Co₃GaSnS₂ (cobalt gallium tin sulfide) in R-3m, rhombohedral, Pb-for-Ga substitution (Pb_Ga), 1 in 4
functional: GGA-PBE
net spin moment of the cell: 1 μB
largest spin moment on one atom: 0.110 μB

SiGeN₂O in P2₁, monoclinic, Sb-for-Ge substitution (Sb_Ge), 1 in 6
functional: GGA-PBE
net spin moment of the cell: 0.999 μB
largest spin moment on one atom: 0.201 μB

ordered PbZr₀.₅Ti₀.₅O₃ in P4mm, tetragonal, Bi-for-Pb substitution (Bi_Pb) (site 2 of 2), 1 in 8
functional: r2SCAN+rVV10
remark: doubtful
net spin moment of the cell: 0.000 μB
largest spin moment on one atom: 0.000 μB

InGa₄AlSb₆ (indium gallium aluminum antimonide) in P3m1, trigonal, neutral Sb-site vacancy (V_Sb) (site 1 of 6), 36-atom cell
functional: revTPSS
remark: doubtful
net spin moment of the cell: 0.111 μB
largest spin moment on one atom: 0.010 μB

BiSbSeTe₂, Zn-for-Sb substitution (Zn_Sb) in a sheet, 25% Zn
functional: GGA-PBEsol
remark: doubtful: the moment doesn't fit the electron count, so bands are partly filled on this k-mesh
net spin moment of the cell: 0.699 μB
largest spin moment on one atom: 0.046 μB

Cd6TeS3Se2 in Cm, neutral Cd vacancy (site 6 of 6), 36-atom cell
functional: r2SCAN+D3(BJ)-ATM
remark: doubtful
net spin moment of the cell: 0.468 μB
largest spin moment on one atom: 0.102 μB

ordered InP₀.₂As₀.₈ in Cm, monoclinic, neutral In-site vacancy (V_In) (site 4 of 5), 30-atom cell
functional: r²SCAN
remark: doubtful: the moment doesn't fit the electron count, so bands are partly filled on this k-mesh
net spin moment of the cell: 1.222 μB
largest spin moment on one atom: 0.169 μB

Mg₃STe₂ in P3m1, trigonal, As-for-Te substitution (As_Te) (site 1 of 2), 1 in 8
functional: GGA-PBEsol
remark: doubtful: the moment doesn't fit the electron count, so bands are partly filled on this k-mesh
net spin moment of the cell: 0.556 μB
largest spin moment on one atom: 0.147 μB

stishovite (silicon dioxide) in P4₂/mnm, tetragonal, neutral Si-site vacancy (V_Si), under +1.2% of biaxial strain in the (001) plane, 24-atom cell
functional: GGA-PBE
remark: doubtful: the moment doesn't fit the electron count, so bands are partly filled on this k-mesh
net spin moment of the cell: 3.304 μB
largest spin moment on one atom: 0.433 μB

cesium hexaiodostannate in Fm-3m, cubic, neutral Cs-site vacancy (V_Cs), 36-atom cell
functional: GGA-PBEsol
remark: doubtful: the moment doesn't fit the electron count, so bands are partly filled on this k-mesh
net spin moment of the cell: 0.847 μB
largest spin moment on one atom: 0.039 μB

ordered Cd₀.₅Zn₀.₅Sn₀.₅Ge₀.₅O₃ in R3, rhombohedral, Al-for-Sn substitution (Al_Sn), 1 in 4
functional: GGA-PBE
net spin moment of the cell: 1 μB
largest spin moment on one atom: 0.075 μB

GaAlSb2 in P3m1, neutral Al vacancy (site 3 of 3), 36-atom cell
functional: GGA-PBEsol
remark: doubtful
net spin moment of the cell: 1 μB

monoclinic zirconium dioxide, neutral Zr-site vacancy (V_Zr), 24-atom cell
functional: revTPSS
net spin moment of the cell: 4 μB
largest spin moment on one atom: 0.730 μB

ordered In₀.₂Al₀.₈P₀.₆As₀.₄ in Cm, monoclinic, neutral P-site vacancy (V_P) (next to 3 Al and 1 In), 30-atom cell
functional: revPBE
remark: doubtful
net spin moment of the cell: 0.333 μB
largest spin moment on one atom: 0.028 μB

ordered Ge₁.₅Si₁.₅N₄ in R3, rhombohedral, neutral Si-site vacancy (V_Si), 28-atom cell
functional: GGA-PBE
net spin moment of the cell: 4.001 μB
largest spin moment on one atom: 0.492 μB

2H-WSSe, neutral S on the W site (S_W), 24-atom cell
functional: PBE+rVV10L
remark: doubtful: the moment doesn't fit the electron count, so bands are partly filled on this k-mesh
net spin moment of the cell: 0.568 μB
largest spin moment on one atom: 0.083 μB

Ga₂AlN₃ (gallium aluminum nitride) in I-4m2, tetragonal, Mg-for-Al substitution (Mg_Al), 1 in 5
functional: GGA-PBEsol
remark: doubtful
net spin moment of the cell: 0.105 μB
largest spin moment on one atom: 0.010 μB

InGaS₃ (indium gallium sulfide) in Cm, monoclinic, Ti-for-Ga substitution (Ti_Ga), 25% Ti
functional: r²SCAN
net spin moment of the cell: 1 μB
largest spin moment on one atom: 0.692 μB

ordered Hf₀.₇₅Zr₀.₂₅S₁.₅Se₀.₅ in Cm, monoclinic, As-for-S substitution (As_S) (site 5 of 6), 1 in 12
functional: PBE+D3(BJ)
remark: doubtful
net spin moment of the cell: 0.444 μB
largest spin moment on one atom: 0.107 μB

lead(II) chloride in Fm-3m, cubic, neutral Cu at an interstitial site (Cuᵢ), 24-atom cell
functional: r²SCAN
net spin moment of the cell: 0.999 μB
largest spin moment on one atom: 0.241 μB

PbSn₄Te₅ (lead tin telluride) in I4/mmm, tetragonal, Sb-for-Sn substitution (Sb_Sn) (site 2 of 2), 12.5% Sb
functional: HSE
remark: doubtful
net spin moment of the cell: 0.000 μB
largest spin moment on one atom: 0.000 μB

ilmenite-type ZnSnO3 in R-3, neutral Zn vacancy, 40-atom cell
functional: GGA-PBE
net spin moment of the cell: 2.001 μB
largest spin moment on one atom: 0.157 μB

ordered KBr₀.₅Cl₀.₅ in P4/mmm, tetragonal, neutral Cl-site vacancy (V_Cl), 32-atom cell
functional: r²SCAN
net spin moment of the cell: 1.003 μB
largest spin moment on one atom: 0.011 μB

Au2S in Pn-3m, Bi substituting for S, 1 in 8
functional: LDA
remark: doubtful: the moment doesn't fit the electron count, so bands are partly filled on this k-mesh
net spin moment of the cell: 0.781 μB
largest spin moment on one atom: 0.203 μB